Computed values

DFT (r2SCAN) run on orthorhombic Na2PdPtIn4 (Amm2) finished: color coordinate L* = 83, CIELAB a* (+ red, − green) = 3, CIE 1976 b* coordinate = 6, CIELAB chroma C* = 7
DFT (r2SCAN) run on monoclinic Sc2Pt2In3Ga (Cm) finished: color coordinate L* = 77, CIELAB a* (+ red, − green) = 2, CIE 1976 b* coordinate = 1, CIELAB chroma C* = 2
r²SCAN+rVV10 run on monoclinic ScNbS4 (C2/m) finished: color coordinate L* = 69, CIELAB a* (+ red, − green) = 0.00, CIE 1976 b* coordinate = 7, CIELAB chroma C* = 7
DFT (r2SCAN) run on tetragonal ZrTaAu (P4/nmm) finished: color coordinate L* = 76, CIELAB a* (+ red, − green) = -1, CIE 1976 b* coordinate = -2, CIELAB chroma C* = 3
DFT (r2SCAN) run on tetragonal YMg11 (I41/amd) finished: color coordinate L* = 92, CIELAB a* (+ red, − green) = 0.00, CIE 1976 b* coordinate = 0.00, CIELAB chroma C* = 0.00
DFT (r2SCAN) run on cubic SrPdGe (P213) finished: color coordinate L* = 77, CIELAB a* (+ red, − green) = -3, CIE 1976 b* coordinate = -1, CIELAB chroma C* = 3
DFT (r2SCAN) run on tetragonal Ca2Ni3GaAs4 (P-4m2) finished: color coordinate L* = 68, CIELAB a* (+ red, − green) = 6, CIE 1976 b* coordinate = -4, CIELAB chroma C* = 7
DFT (r2SCAN) run on orthorhombic Au2ZnAl2 (Pmmn) finished: color coordinate L* = 82, CIELAB a* (+ red, − green) = -2, CIE 1976 b* coordinate = 4, CIELAB chroma C* = 4
DFT (r2SCAN) run on rhombohedral CaLa2Y2 (R-3m) finished: color coordinate L* = 81, CIELAB a* (+ red, − green) = 1, CIE 1976 b* coordinate = -1, CIELAB chroma C* = 1
DFT (r2SCAN) run on orthorhombic CaAgIn2 (Cmcm) finished: color coordinate L* = 82, CIELAB a* (+ red, − green) = -1, CIE 1976 b* coordinate = -1, CIELAB chroma C* = 1
r²SCAN+rVV10 run on orthorhombic tin(II) sulfide (Amm2) finished: color coordinate L* = 73, CIELAB a* (+ red, − green) = -1, CIE 1976 b* coordinate = 0.00, CIELAB chroma C* = 1
DFT (r2SCAN) run on monoclinic SrZn2Si2 (P21/m) finished: color coordinate L* = 76, CIELAB a* (+ red, − green) = 2, CIE 1976 b* coordinate = -7, CIELAB chroma C* = 7
DFT (r2SCAN) run on tetragonal Ti3FeNi2 (P4/mmm) finished: color coordinate L* = 74, CIELAB a* (+ red, − green) = 0.00, CIE 1976 b* coordinate = -2, CIELAB chroma C* = 2
DFT (r2SCAN) run on rhombohedral Y2Rh2Cu15 (R-3m) finished: color coordinate L* = 84, CIELAB a* (+ red, − green) = 1, CIE 1976 b* coordinate = 2, CIELAB chroma C* = 2
DFT (r2SCAN) run on orthorhombic Rh6AuIn5 (Cmmm) finished: color coordinate L* = 78, CIELAB a* (+ red, − green) = -1, CIE 1976 b* coordinate = 5, CIELAB chroma C* = 5
DFT (r2SCAN) run on rhombohedral Sc8PTe4S3 (R-3m) finished: color coordinate L* = 67, CIELAB a* (+ red, − green) = 3, CIE 1976 b* coordinate = 15, CIELAB chroma C* = 15
DFT (r2SCAN) run on tetragonal Mg2NiPd (P4/mmm) finished: color coordinate L* = 80, CIELAB a* (+ red, − green) = 1, CIE 1976 b* coordinate = 5, CIELAB chroma C* = 5
DFT (r2SCAN) run on hexagonal ZrNiC (P-62m) finished: color coordinate L* = 73, CIELAB a* (+ red, − green) = 3, CIE 1976 b* coordinate = 3, CIELAB chroma C* = 4
DFT (r2SCAN) run on Pd7InSi2 (I4/mmm) finished: color coordinate L* = 81, CIELAB a* (+ red, − green) = 0.00, CIE 1976 b* coordinate = 4, CIELAB chroma C* = 4
DFT (r2SCAN) run on hexagonal BaSrNi4Sn2 (P-6m2) finished: color coordinate L* = 75, CIELAB a* (+ red, − green) = -7, CIE 1976 b* coordinate = 4, CIELAB chroma C* = 9
r²SCAN+rVV10 run on orthorhombic CsGaSnTe3 (Cmcm) finished: color coordinate L* = 64, CIELAB a* (+ red, − green) = 3, CIE 1976 b* coordinate = -3, CIELAB chroma C* = 4
DFT (r2SCAN) run on orthorhombic Nb6NiC4 (Cmcm) finished: color coordinate L* = 77, CIELAB a* (+ red, − green) = 0.00, CIE 1976 b* coordinate = 5, CIELAB chroma C* = 5
r²SCAN+rVV10 run on La6ScSe8 (Fm-3m) finished: color coordinate L* = 45, CIELAB a* (+ red, − green) = -7, CIE 1976 b* coordinate = 5, CIELAB chroma C* = 8
DFT (r2SCAN) run on monoclinic Nb2V4Si3C3 (C2/c) finished: color coordinate L* = 76, CIELAB a* (+ red, − green) = -1, CIE 1976 b* coordinate = 5, CIELAB chroma C* = 6
DFT (r2SCAN) run on tetragonal FeNi2CuN (P4/mmm) finished: color coordinate L* = 73, CIELAB a* (+ red, − green) = 4, CIE 1976 b* coordinate = 3, CIELAB chroma C* = 5
DFT (r2SCAN) run on orthorhombic Sr3Ni2In3 (Cmcm) finished: color coordinate L* = 80, CIELAB a* (+ red, − green) = 0.00, CIE 1976 b* coordinate = 3, CIELAB chroma C* = 4
DFT (r2SCAN) run on YCu2S3 (C2/m) finished: color coordinate L* = 54, CIELAB a* (+ red, − green) = -4, CIE 1976 b* coordinate = -4, CIELAB chroma C* = 6
DFT (r2SCAN) run on Mo3Al2Ge4 (C2) finished: color coordinate L* = 76, CIELAB a* (+ red, − green) = -1, CIE 1976 b* coordinate = -1, CIELAB chroma C* = 1
DFT (r2SCAN) run on Hf5In2Al (I4/mmm) finished: color coordinate L* = 77, CIELAB a* (+ red, − green) = 1, CIE 1976 b* coordinate = 3, CIELAB chroma C* = 3
DFT (r2SCAN) run on tetragonal MgNi2Ga2 (P4/mbm) finished: color coordinate L* = 79, CIELAB a* (+ red, − green) = 3, CIE 1976 b* coordinate = 10, CIELAB chroma C* = 11
DFT (r2SCAN) run on monoclinic NiIrGe2 (P21/m) finished: color coordinate L* = 75, CIELAB a* (+ red, − green) = 1, CIE 1976 b* coordinate = 0.00, CIELAB chroma C* = 1
DFT (r2SCAN) run on tetragonal SrMgPt2In (I-4m2) finished: color coordinate L* = 76, CIELAB a* (+ red, − green) = 5, CIE 1976 b* coordinate = 3, CIELAB chroma C* = 6